Simulation summary

Formula & Space group & System & Functional & Remark & Energy of formation [eV per atom] & measured \\
\hline
Ga3AlSb4 & Amm2, no. 38 & - & DFT (LDA) & doubtful: it includes the strain energy of another functional's geometry & -0.12 & - \\
Hf3TiN & Amm2, no. 38 & - & DFT-PBEsol & doubtful: it relaxed to a cell whose proportions differ from the given one's by over 8% & -0.77 & - \\
Ti2VS4Te2 & C2/m, no. 12 & - & r2SCAN+D3(BJ) & - & -1.18 & - \\
LaTeO4F & C2/m & - & r2SCAN+D3(BJ)-ATM & - & -2.29 & - \\
WSnS4 & Pmmn, no. 59 & 2D slab, 1 layer & r2SCAN+rVV10 & - & -0.37 & - \\
Ta4Mo5 & Fmmm, no. 69 & - & DFT (LDA) & doubtful: it includes the strain energy of another functional's geometry & -0.13 & - \\
Hf2Co3Si4 & P21/c, no. 14 & - & r2SCAN-L & doubtful: it includes the strain energy of another functional's geometry & -0.66 & - \\
ZrTiV4Ge4 & P4/m, no. 83 & - & DFT (LDA) & doubtful: it includes the strain energy of another functional's geometry & -0.42 & - \\
Pb3Sn2Se2Te3 & C2/m & - & hybrid DFT (HSE06) & doubtful: it includes the strain energy of another functional's geometry & -0.44 & - \\
La3Ag3In & P-1, no. 2 & - & r2SCAN+SOC & doubtful: it includes the strain energy of another functional's geometry & -0.33 & - \\
La2RuCo3 & P63/mmc & - & DFT (r2SCAN) & - & 0.11 & - \\
ZrTiO4 & Pmn21, no. 31 & - & mBEEF & - & -3.44 & ZrTiO4 (Pbcn): formation enthalpy = -2024.1 kJ/mol, or -3.4964 eV/atom (298 K) \\
TiMo2SiC4 & P3m1, no. 156 & - & DFT (r2SCAN) & - & 0.08 & - \\
RuAl3 & P42/mnm, no. 136 & - & DFT-PBEsol & - & -0.44 & - \\
HfPtS4 & C2/m, no. 12 & - & MS-B86bl & doubtful: it includes the strain energy of another functional's geometry & -0.87 & - \\
PbSn5Se6 & C2/m, no. 12 & - & MACE-MPA-0 (machine-learned potential) & - & -0.46 & - \\
LaTlInBiSe4 & P2/m & - & DFT-PBEsol & - & -0.85 & - \\
La6As2SbBiP2 & C2/m & - & MACE-MPA-0 (machine-learned potential) & - & -1.39 & - \\
MgYAuCu & F-43m, no. 216 & - & DFT (r2SCAN) & - & -0.50 & - \\
ZrS2 & P21/m, no. 11 & - & DFT (r2SCAN) & - & -1.80 & ZrS2 (P-3m1): formation enthalpy = -135.3 kcal/mol (298 K) \\
In2AsBi & I-42d, no. 122 & - & DFT-PBEsol & - & -0.05 & - \\
AgAu3In4O8 & R-3m, no. 166 & - & SevenNet-l3i5+D3(BJ) (machine-learned potential) & - & -1.03 & - \\
Sr2Ca2In2N & I41/amd & - & DFT (r2SCAN) & - & -0.71 & - \\
YHBrI & P-3m1 & - & MS0 & doubtful: it includes the strain energy of another functional's geometry & -1.57 & - \\
Ga3B5N7As & R3m, no. 160 & - & DFT (r2SCAN) & doubtful: it includes the strain energy of another functional's geometry & -0.56 & - \\
Ba3In2Ge4 & C2/m, no. 12 & - & PET-OMat-S (machine-learned potential) & - & -0.49 & - \\
CdHg2Zn2Se5 & I-4m2 & - & DFT-PBEsol & - & -0.45 & - \\
Mo2SeTe3 & Cm & - & hybrid DFT (HSE06) & doubtful: it includes the strain energy of another functional's geometry & -0.42 & - \\
KInSe & Cmcm, no. 63 & - & r2SCAN+D3(BJ) & doubtful: it includes the strain energy of another functional's geometry & -0.99 & - \\
FeCo2PdB4 & P-1, no. 2 & - & hybrid DFT (HSE06) & - & 0.08 & - \\
MoReS4 & C2/m & sheet, 1 layer & MACE-MPA-0 (machine-learned potential) & doubtful: it includes the strain energy of another functional's geometry & -0.62 & - \\
HfTaNb & I4mm, no. 107 & - & hybrid DFT (HSE06) & doubtful: it includes the strain energy of another functional's geometry & 0.09 & - \\